Compound  Case  Functional  Remark  Result
m-HfO₂ (101) slab in vacuum (P21/c, 8 cation layers)  with 2 H2O taken up on each face per 41 Å² cell  LDA on r2SCAN+rVV10 geometries  the same calculation in r2SCAN+rVV10 missed its lab check  surface energy (mean of both faces, relative to the crystal and free H2O at 0 K) 0.24 J/m^2; total-energy change on adsorption per H₂O added to the pristine slab (negative if stabilizing) -2.250 eV
freestanding (010)-oriented ZrO₂ thin film 6 cation layers thick, cut from the ferroelectric orthorhombic Pca2_1 phase  polar axis c, with 1 H2O taken up on each face per 27 Å² cell  one-shot HSE06 on r2SCAN+rVV10 orbitals and geometries  the same calculation in r2SCAN+rVV10 missed its lab check  surface energy (mean of both faces, relative to the crystal and free H2O at 0 K) 0.75 J/m^2; total-energy change on adsorption per H₂O added to the pristine slab (negative if stabilizing) -1.663 eV
m-Hf₀.₅Zr₀.₅O₂ (010) slab in vacuum (P21/c, 6 cation layers)  Hf and Zr in alternate planes, with 1 × (O replaced by 2 F) on each face per 27 Å² cell  r2SCAN on r2SCAN+rVV10 geometries  not checked against measurements  surface energy (mean of both faces, relative to the crystal and free HF and H2O at 0 K) 0.18 J/m^2; energy with respect to the bulk monoclinic (P21/c) phase and isolated HF and H₂O molecules at 0 K 50.2 meV per cation; E(products) − E(reactants) per O replaced by 2 F when the clean slab reacts with HF and liberates H₂O -2.127 eV; absolute vacuum-level difference between the two surfaces 0.27 eV